DFT results

a single O adatom on Os(0001) by transition-state theory on r2SCAN+rVV10 (remark: this method missed its lab check on barriers) -> k_hop per path along the easiest direction (T = 25 °C) 0.21 s⁻¹, k_hop per path along the easiest direction (T = 100 °C) 120 s⁻¹, k_hop per path along the easiest direction (T = 250 °C) 170000 s⁻¹, k_hop per path along the easiest direction (T = 400 °C) 9.5e+06 s⁻¹